U2PN2 (P-3m1): calculated and measured properties

Lattice constant c: calculated: PBEsol 6.42 Å | lab: 6.556 Å (hexagonal La2O3 type); 6.596 Å (Ce2O2S type, neutron diffraction)
Lattice constant a: calculated: PBEsol 3.735 Å | lab: 3.803 Å (hexagonal La2O3 type); 3.802 Å (hexagonal La2O3 type); 3.805 Å (Ce2O2S type, neutron diffraction)